r2SCAN meta-GGA run on (C_O + F) near the a-SiO2/a-InGaZnO4 interface (model 2), at a depth of 2.0 Å in amorphous InGaZnO4 from interface 1 (remark: one site in one model; includes a wider rearrangement of the stack; an unsure charge correction; not checked against measurements) finished: binding energy of F relative to interstitial F at 7.0 Å into the amorphous InGaZnO4, positive for bound, E_F at the a-InGaZnO4 VBM = -0.23 eV, F dissociation energy to interstitial F 7.0 Å into a-InGaZnO4, E_F at mid-gap of a-InGaZnO4 = 0.32 eV, binding energy relative to interstitial F 7.0 Å into amorphous InGaZnO4, bound positive, Fermi level at the amorphous InGaZnO4 conduction band edge = 0.32 eV